Computed values

compound	symmetry	functional	magnetization M [μ_B/atom]
gadolinium gold aluminum germanide GdAuAl4Ge2	R-3m, No. 166	r2SCAN	0.9
lanthanum gadolinium nitride LaGdN2	R-3m, No. 166	r2SCAN	0.0
La9In2Ga intermetallic	P4/mmm, No. 123	r2SCAN	0.2
La2Co15Al2	R-3m	r2SCAN	1.2
Rb3Gd(BO3)2	P-3m1, No. 164	r2SCAN	0.6
Co3Ni2Ir6 intermetallic	P-1, No. 2	r2SCAN	0.0
K2PuO4(O2)	C2/m, No. 12	r2SCAN	0.2
CoTiV4O12	C2	r2SCAN+U	0.1